* amorphous InGaZnO4 of low density (4.75 g/cm³), O atom (neighbours Zn at 1.90 Å (which has 3 O), In at 2.09 Å (6 O), Zn at 2.10 Å (4 O), In at 2.47 Å (5 O); 3.44 Å from the defect) at an O vacancy (charge +1; the missing O was bonded to 1 In and 3 Zn; nearest metals In at 2.1 Å, Zn at 2.1 Å, Zn at 2.4 Å, Zn at 3.0 Å and Zn at 3.1 Å): r2SCAN (remark: a learned potential made the glass; it may ionize in a larger cell; this form is never the stable one in HSE06) net s spin on the atom (in its PAW sphere) 0.006 electrons, net p spin on the atom (in its PAW sphere) 0.038 electrons